α-BeO by r2SCAN0 -> computed Eg 11.09 eV [lab value: band gap = 10.6 eV]
AcGaN (R-3m, no. 166) by HSE06 -> computed Eg 0.00 eV
Hf2O6Ti (P4_2/mnm, no. 136) by HSE06 -> computed Eg 4.31 eV
Ba2Te3 (P-1, no. 2) by G0W0 with spin-orbit coupling -> computed Eg 1.91 eV
PoZn (F-43m, no. 216) by HSE06 (remark: without spin-orbit coupling) -> computed Eg 0.54 eV
B2O9S2 (C2, no. 5) by HSE06+D3 -> computed Eg 9.26 eV
ordered CdTe0.25Se0.75 (Pmm2, no. 25) by r2SCAN+rVV10 -> computed Eg 0.83 eV
B2 CoFe by r2SCAN -> computed Eg 0.00 eV [lab value: CoFe (phase not stated): band gap = 0 eV (metallic, no gap)]
alpha-O3W (P4/nmm, no. 129) by r2SCANh -> computed Eg 1.64 eV [lab value: O3W (phase not stated): band gap = 2.8 eV (orthorhombic)]
InLa3Te6 (Pnnm, no. 58) by HSE06 -> computed Eg 0.84 eV
wurtz-stannite Cu2S4SiZn by HSE06 -> computed Eg 2.67 eV [lab value: band gap = 2.97 eV (wurtz-stannite, 300 K, indirect)]
ordered Hf0.25Zr0.75O2 (I-42m, no. 121) by r2SCAN -> computed Eg 4.72 eV